Simulation summary

SrRh2P2 (I4/mmm), neutral P interstitial, 25-atom cell by HSE => electronic DOS in a window of about ±0.4 eV centered on the Fermi energy 0.485 states/eV per atom
AgCNTe (Pnnm) by HSE => calculated E_gap 2.73 eV
SnAsSe3 (P63mc), two-dimensional crystal, 1 ML by r2SCAN+D3(BJ) => calculated E_gap 0.00 eV
Zr4ZnO2 (P21/m), neutral Zn_i center, calculated in a cell of 28 atoms by TASK => electronic DOS in a window of about ±0.4 eV centered on the Fermi energy 0.449 states/eV per atom
MgNbZn2 (P4/mmm), (1 1 0) slab, 4.1 Å thick by mBEEF (remark: doubtful) => electronic DOS in a window of about ±0.2 eV centered on the Fermi energy 0.626 states/eV per atom
ordered In0.5Ga0.125Al0.375N (P3m1), Sn_Al center (site 3 of 3), on 1 of 9 sublattice sites by r2SCAN+rVV10 => calculated maximum bandgap in the neighbourhood of the Fermi energy 0.421 eV, calculated energy separation between the highest filled and lowest empty states 0.000 eV
Ta4Mo5 (I4/mmm), (1 1 0) slab, 13.6 Å thick by rev-vdW-DF2 => electronic DOS in a window of about ±0.2 eV centered on the Fermi energy 0.770 states/eV per atom
FePtNi2 (I-4m2), (100) surface, 3.6 Å film by r²SCAN => surface energy 2.37 J/m2
TiCoSn (Pnma), (0 1 0) slab, 8.1 Å thick by r²SCAN => mean distance to the closest neighbouring atom 2.391 angstrom, film thickness measured between the outermost atomic centers 6.445 angstrom, minimum interatomic distance 2.272 angstrom
Tl2HgGeTe4 (I-42m), (0 0 1) slab, 10.5 Å thick by LDA (remark: doubtful: it includes the strain energy of another functional's geometry) => surface energy 0.61 J/m2
Rh3CuZn2, (010) film, about 13 Å thick ({110} on the underlying cubic axes), with Au for the outermost Cu by GGA-PBEsol => calculated E_gap 0.00 eV
AgCu2BiF8 (I-4) by LDA => calculated maximum bandgap in the neighbourhood of the Fermi energy 3.279 eV, calculated energy separation between the highest filled and lowest empty states 0.000 eV
ordered Cd0.25Hg0.75S (Pm-3m) by GGA-PBEsol => optical reflectance for 589 nm light 35.63 %, real part of the complex refractive index at 589 nm 3.880, real part of the complex refractive index at 193 nm 1.168, 193 nm extinction coefficient 1.615
TiTa5Al2C4 (P-3m1), vanadium substituting for Ta (site 2 of 3), on 1 of 20 sublattice sites by HSE => substitution energy 0.35 eV
MoMnGaC (P-3m1), (11-20) surface, 7.4 Å film by GGA-PBEsol => net magnetization 0.52 μB/atom
Na2SnBr4 (Cmmm), Tl_Sn center, on 1 of 4 sublattice sites by SCAN+rVV10 (remark: doubtful: it includes the strain energy of another functional's geometry) => substitution energy 0.54 eV
ZrNb3C2N2 (P4/mmm), Pb_Zr center, on 1 of 4 sublattice sites by OFR2 => electronic DOS in a window of about ±0.4 eV centered on the Fermi energy 0.376 states/eV per atom
YSc7 (Fm-3m), Zr substituting for Y, 1 in 4 by r²SCAN => electronic DOS in a window of about ±0.4 eV centered on the Fermi energy 1.718 states/eV per atom
ordered Li2BeSn0.75Ge0.25 (P-43m) by LDA => ΔH_mix relative to Li2BeSn (F-43m) and Li2BeGe (F-43m) 6.908 meV atom⁻¹
Sc6ZnAl5 (Cmmm), neutral N interstitial, 36-atom cell by HSE => electronic DOS in a window of about ±0.4 eV centered on the Fermi energy 0.327 states/eV per atom
K3TaNb2O9 (Pm), neutral Nb vacancy (site 1 of 2), 30-atom cell, from the pure elements by MACE-MPA-0 (machine-learned potential) => E_form 15.36 eV
Nb3WV2C6 (Pm), neutral Va_Nb center (site 1 of 3), vs. pure elements, 24 atoms/cell by r²SCAN => E_form 4.28 eV
fluorite-type PtSn2 (Fm-3m), Cr substituting for Pt, 1 in 8 by revTPSS => electronic DOS in a window of about ±0.4 eV centered on the Fermi energy 0.355 states/eV per atom, net magnetic moment of the simulation cell (spin only) 3.235 μB, maximum spin magnetic moment on a single atom 2.886 μB
InGaNAs (Pmc21), C_N center, on 1 of 8 sublattice sites by MACE-MPA-0+D3(BJ) (machine-learned potential) => substitution energy 2.10 eV
NaPSe3 (C2/m), (0 1 0) slab, 7.7 Å thick by PBEsol+D3(BJ) => calculated lowest direct bandgap 1.312 eV
Cs2K2HgAs2 (R-3m), neutral Va_As center, calculated in a cell of 28 atoms by r2SCAN+D3(BJ)-ATM (remark: doubtful) => net magnetic moment of the simulation cell (spin only) 0.499 μB, maximum spin magnetic moment on a single atom 0.014 μB
TiPtAu (P4/nmm) by GGA-PBEsol => elastic constant C33 327.4 GPa, elastic constant C44 81.87 GPa, νH 0.381
LiC12 (P6/mmm) by r2SCAN+D3(BJ) => lattice parameter a 4.277 angstrom, c lattice constant 6.954 angstrom, density 2.277 g/cm3, mean distance to the closest neighbouring atom 1.495 angstrom, mean spacing of neighbouring layers 6.954 angstrom; vs experiment: a = 4.288, c = 7.066 Å
Co20Al3B6 (Fm-3m), S substituting for B, 1 in 6 by GGA-PBEsol => lattice parameter a 10.40 angstrom, mean distance between the dopant and its 8 nearest neighbours 2.127 angstrom, relative change in mean atomic volume 2.127 %
YCuO3 (Pnma), (1 0 0) slab, 9.3 Å thick by HSE => mean distance to the closest neighbouring atom 1.901 angstrom, film thickness measured between the outermost atomic centers 7.960 angstrom, minimum interatomic distance 1.796 angstrom
Cr23C6 (Fm-3m), Be_Cr center (12-fold site), on 1 of 23 sublattice sites by revTPSS (remark: doubtful: it includes the strain energy of another functional's geometry) => substitution energy -0.93 eV
SnPtS3Te (P3m1), Br_S center (site 2 of 3), on 1 of 12 sublattice sites by rev-vdW-DF2 => substitution energy 0.55 eV